DFT results

formula, method, remark, activation energy for diffusion (including any defect formation energy) [eV]
Pd diffusion in bulk Ru, DFT-PBEsol, the same calculation in r2SCAN missed its lab check, 5.29